Interstitial H in Rb2LiVO4 [Cmc21] was studied in derived from HSE06, and from the study of a defect (r²SCAN, against HSE06's band edges), where its defect formation energy of hydrogen in the +1 charge state at the hydrogen donor transition level equals 2.21 eV. Interstitial hydrogen (H(i)) in Y2O2(O2) [C2/m, monoclinic] was studied in derived from HSE06, and from the study of a defect (r²SCAN, against HSE06's band edges), where its defect formation energy of hydrogen in the +1 charge state at the hydrogen donor transition level equals 0.87 eV.